Relaxed structures from a DFT study of the reaction Si3H8* → SiH3SiH2SiH2* + H* on Si-terminated NiSi2(111) precovered with 8.7 Cl per nm²

They can include metastable forms and reference structures, such as a clean host or a free molecule. Learned potentials proposed many of the starting structures, and made any amorphous part.

A slab (Cl10Ni36Si72), relaxed in rev-vdW-DF2 with the first 54 atoms held:
118
Lattice="11.5344 0 0 -5.7672 9.9891 0 0 0 30" pbc="T T F"
Si 0 2.22 6
Si 3.845 2.22 6
Si 7.69 2.22 6
Si -1.922 5.55 6
Si 1.922 5.55 6
Si 5.767 5.55 6
Si -3.845 8.879 6
Si 0 8.879 6
Si 3.845 8.879 6
Ni 1.922 1.11 6.785
Ni 5.767 1.11 6.785
Ni 9.612 1.11 6.785
Ni 0 4.44 6.785
Ni 3.845 4.44 6.785
Ni 7.69 4.44 6.785
Ni -1.922 7.769 6.785
Ni 1.922 7.769 6.785
Ni 5.767 7.769 6.785
Si 0 0 7.57
Si 3.845 0 7.57
Si 7.69 0 7.57
Si -1.922 3.33 7.57
Si 1.922 3.33 7.57
Si 5.767 3.33 7.57
Si -3.845 6.659 7.57
Si 0 6.659 7.57
Si 3.845 6.659 7.57
Si 1.922 1.11 9.139
Si 5.767 1.11 9.139
Si 9.612 1.11 9.139
Si 0 4.44 9.139
Si 3.845 4.44 9.139
Si 7.69 4.44 9.139
Si -1.922 7.769 9.139
Si 1.922 7.769 9.139
Si 5.767 7.769 9.139
Ni 0 0 9.924
Ni 3.845 0 9.924
Ni 7.69 0 9.924
Ni -1.922 3.33 9.924
Ni 1.922 3.33 9.924
Ni 5.767 3.33 9.924
Ni -3.845 6.659 9.924
Ni 0 6.659 9.924
Ni 3.845 6.659 9.924
Si 0 2.22 10.709
Si 3.845 2.22 10.709
Si 7.69 2.22 10.709
Si -1.922 5.55 10.709
Si 1.922 5.55 10.709
Si 5.767 5.55 10.709
Si -3.845 8.879 10.709
Si 0 8.879 10.709
Si 3.845 8.879 10.709
Si -1.893 3.32 12.275
Si 1.966 3.308 12.288
Si 5.806 3.302 12.275
Si 0.024 6.637 12.305
Si 3.876 6.63 12.309
Si 7.696 6.643 12.281
Si -5.735 9.984 12.286
Si -1.9 9.985 12.277
Si 1.947 9.98 12.286
Ni 0.04 2.211 13.031
Ni 3.899 2.2 13.045
Ni 7.74 2.201 13.033
Ni -1.925 5.544 13.008
Ni -3.819 8.877 13.042
Ni 0.013 8.885 13.047
Ni 1.961 5.506 13.076
Ni 5.795 5.498 13.065
Ni 3.883 8.877 13.054
Si 5.808 7.726 13.784
Si -1.904 7.755 13.848
Si 1.937 7.757 13.754
Si 1.968 1.119 13.851
Si 5.826 1.123 13.922
Si 9.66 1.107 13.889
Si -0.01 4.425 13.858
Si 3.883 4.388 13.939
Si 7.714 4.397 13.942
Si 0.003 2.2 15.441
Si 7.828 2.178 15.422
Si -1.958 5.559 15.385
Si 3.946 2.187 15.462
Si 5.812 5.405 15.532
Si 1.868 5.484 15.535
Si 3.886 8.793 15.491
Si -3.799 8.851 15.456
Si -0.004 8.884 15.475
Ni 1.907 7.717 15.973
Ni 5.825 7.66 16.005
Ni 1.986 1.104 16.097
Ni -0.109 4.437 16.128
Ni -1.912 7.749 16.132
Ni 9.701 0.952 16.173
Ni 5.882 1.119 16.226
Ni 3.76 4.405 16.217
Ni 7.767 4.348 16.282
Si 0.004 6.656 16.948
Si 3.829 6.68 16.87
Si -5.617 9.842 16.903
Si 1.933 9.845 16.935
Si 1.746 3.278 16.978
Si 7.7 6.611 17
Si -1.878 9.988 16.961
Si 6.416 2.953 17.616
Si -1.861 3.987 17.591
Cl 9.811 1.936 18.229
Cl 4.571 3.877 18.283
Cl 3.845 6.886 18.929
Cl 7.343 6.704 19.04
Cl 0.348 6.863 18.975
Cl 2.02 9.617 18.988
Cl -5.425 9.739 18.971
Cl 1.549 3.26 19.053
Cl -1.797 4.669 19.548
Cl 6.973 2.671 19.614
